Computed values

Crystal, Space group, Method, Result
RbScS2, P63/mmc, DD-RSH-CAM+SOC, theoretical direct band gap 4.407 eV
Y4S4TeSe, "C2/m, #12", r2SCAN, hole effective mass (harmonic mean over directions) 0.770 m0; maximum zone-centre phonon frequency ω_max of the modelled cell 321.3 cm⁻¹; Y2S2Se–Y2S2Te mixing energy (Immm endmembers as reference) 11.99 meV per atom